DFT results

Q: What does r²SCAN give for the recoil ejection of H from the surface of H-modified Cu(111) (4.6 H nm⁻² added to the bare surface) (kick along the outward normal to the H atom, which has 3 H-Cu bonds to the surface and is outermost, 0.66 nm² cell at 0 K)?
A: The mean length of its H-Cu bonds to the surface (before the kick) is 1.73 Å, the Bader charge on the kicked H atom before the kick is -0.27 e and the mean Bader charge ⟨q_Cu⟩ of its bonding partners before the recoil is 0.14 e.